Q: What does r2SCAN give for Rb$_2$Gd$_4$Cu$_4$S$_9$ (C2/m, no. 12)?
A: The rms displacement of Rb along the a axis at 298 K is 0.122 Å, the Rb rms displacement from equilibrium along b, ⟨u_b²⟩^(1/2), at 298 K is 0.119 Å, the rms displacement of Rb along c at 298 K is 0.142 Å, the rms displacement of Gd along the a axis at 298 K is 0.089 Å, the Gd rms displacement from equilibrium along b, ⟨u_b²⟩^(1/2), at 298 K is 0.079 Å and the rms displacement of Gd along c at 298 K is 0.084 Å.

Task: estimate the r2SCAN result for Cu$_2$InGaS$_4$ (I$\bar{4}$, no. 82).
Answer: rms displacement of S along c at 298 K 0.094 Å and u$_{rms}$,⊥c(S, 298 K) 0.093 Å

Task: estimate the r2SCAN+U result for La$_2$FeGaO$_6$ (P2$_1$/c, no. 14).
Answer: rms displacement of La along the a axis at 298 K 0.070 Å, La rms displacement from equilibrium along b, ⟨u_b²⟩^(1/2), at 298 K 0.074 Å, rms displacement of La along c at 298 K 0.070 Å, rms displacement of Fe along the a axis at 298 K 0.061 Å, Fe rms displacement from equilibrium along b, ⟨u_b²⟩^(1/2), at 298 K 0.062 Å and rms displacement of Fe along c at 298 K 0.062 Å

Q: What does r2SCAN give for YFe$_6$Ga$_6$ (Immm, no. 71)?
A: The rms displacement of Y along the a axis at 298 K is 0.079 Å, the Y rms displacement from equilibrium along b, ⟨u_b²⟩^(1/2), at 298 K is 0.080 Å, the rms displacement of Y along c at 298 K is 0.072 Å, the rms displacement of Fe along the a axis at 298 K is 0.064 Å, the Fe rms displacement from equilibrium along b, ⟨u_b²⟩^(1/2), at 298 K is 0.068 Å and the rms displacement of Fe along c at 298 K is 0.065 Å.

Q: What does r2SCAN+rVV10 give for Ag$_2$CdSiSe$_3$S (Cm, no. 8)?
A: The rms displacement of S along the a axis at 298 K is 0.122 Å, the S rms displacement from equilibrium along b, ⟨u_b²⟩^(1/2), at 298 K is 0.162 Å and the rms displacement of S along c at 298 K is 0.129 Å.

Task: estimate the r2SCAN result for CaAlB$_3$O$_7$ (Cmme, no. 67).
Answer: rms displacement of B along the a axis at 298 K 0.062 Å, B rms displacement from equilibrium along b, ⟨u_b²⟩^(1/2), at 298 K 0.057 Å, rms displacement of B along c at 298 K 0.056 Å, rms displacement of O along the a axis at 298 K 0.070 Å, O rms displacement from equilibrium along b, ⟨u_b²⟩^(1/2), at 298 K 0.059 Å and rms displacement of O along c at 298 K 0.057 Å

Q: What does r2SCAN+rVV10 give for Ba$_3$Sb$_2$O (Pbam, no. 55)?
A: The rms displacement of O along the a axis at 298 K is 0.127 Å, the O rms displacement from equilibrium along b, ⟨u_b²⟩^(1/2), at 298 K is 0.134 Å and the rms displacement of O along c at 298 K is 0.107 Å.

Task: estimate the r2SCAN+rVV10 result for Ba$_3$Al$_2$P$_4$ (Pnma, no. 62).
Answer: rms displacement of Ba along the a axis at 298 K 0.109 Å, Ba rms displacement from equilibrium along b, ⟨u_b²⟩^(1/2), at 298 K 0.110 Å, rms displacement of Ba along c at 298 K 0.104 Å, rms displacement of Al along the a axis at 298 K 0.094 Å, Al rms displacement from equilibrium along b, ⟨u_b²⟩^(1/2), at 298 K 0.089 Å and rms displacement of Al along c at 298 K 0.092 Å